Simulation summary

At the r2SCAN level, interstitial H near the interface of amorphous Al2O3 on amorphous SiO2 (3.6 Å into the amorphous SiO2 from interface 2, bonded to 1 O at charge +1, bonded to 1 Si at charge -1) (remark: one site in one model; shallow levels aren't counted) shows a stable charge with the Fermi level at the VBM of amorphous Al2O3 of 1 e and a stable charge with the Fermi level at the CBM of amorphous Al2O3 of -1 e.